First-principles data

* GeSiCSn (space group P3m1): PET-OMat-S (machine-learned potential) ΔH$_{f}$ 0.41 eV atom⁻¹